## interstitial oxygen near the SiO₂-on-Si₀.₇₅Ge₀.₂₅(110) interface, Si₀.₇₅Ge₀.₂₅ strained to Si, 0.3 Å into the Si0.75Ge0.25 from interface 1, bonded to 2 Si at charge 0, bonded to 2 Si at charge -2
HISS results
remark: one site in one model; its rebonding leaves an atom further out short of a bond; the same calculation in HSE06 missed its lab check
U_eff (q = -1): -3.43 eV

## near-interface Ga vacancy, Si₃N₄ on the polar faces of Al₀.₂₅Ga₀.₇₅N, 5.8 Å into the Al0.25Ga0.75N from interface 1, the metal face, (0001), of Al0.25Ga0.75N against Si3N4, at a site bonded to 4 N
HISS results
remark: one site in one model; the same calculation in HSE06 missed its lab check
U_eff (q = -1): 0.59 eV
U_eff (q = -2): 0.39 eV

## a Si vacancy near the interface of SiO2 on 4H-SiC(11-20), 6.8 Å into the 4H-SiC from interface 1, at a site bonded to 4 C
TASK results
remark: one site in one model; the defect moves or rebonds away from this site; the same calculation in HSE06 missed its lab check
U_eff (q = +1): 1.01 eV
U_eff (q = 0): -1.13 eV
U_eff (q = -1): 1.21 eV

## vacancy on the Ga site near the interface of Al₂SiO₅ and GaN (0001), 6.1 Å into the GaN from interface 1, the Ga face, (0001), of GaN against Al2SiO5, at a site bonded to 4 N
HSE06 results
remark: one site in one model; this method missed its lab check
U_eff (q = -1): 0.45 eV
U_eff (q = -2): 0.39 eV

## Si vacancy near the Si₄O₅N₂/Si(001) interface, 1.0 Å into the Si from interface 1, at a site bonded to 1 O + 3 Si
HISS results
remark: one site in one model; a nearby site is lower; a lower state of another sort isn't counted; not converged with the cell's size; the same calculation in HSE06 missed its lab check
U_eff (q = -1): 0.36 eV

## As_Al near the Al₂O₃/In₀.₅Ga₀.₅As(001) heterointerface on the cation-terminated face, 1.5 Å into the amorphous Al2O3 from interface 1, the upper cation-terminated (001) face of In0.5Ga0.5As against Al2O3, at a site bonded to 4 O
r²SCAN results
remark: one site in one model; includes a wider rearrangement of the stack; not converged with the cell's size; the same calculation in HSE06 missed its lab check
U_eff (q = -1): 0.03 eV

## hydrogen at an interstitial site near the junction of orthorhombic-phase HfO₂(100) and amorphous SiO₂, 3.5 Å into the orthorhombic HfO2 from interface 1, bonded to 1 O at charge +1, bonded to 3 Hf at charge -1
HSE06 results
remark: one site in one model; the H stays a proton, with its electrons on the stack's own atoms; this method missed its lab check
U_eff (q = 0): -3.04 eV

## a Ge vacancy near the interface of GeO2 on Ge(001), 8.4 Å into the Ge from interface 2, at a site bonded to 4 Ge
HSE06 results
remark: one site in one model; not converged with the cell's size; this method missed its lab check
U_eff (q = 0): 0.36 eV
U_eff (q = -1): 0.14 eV
U_eff (q = -2): 0.47 eV
U_eff (q = -3): 0.27 eV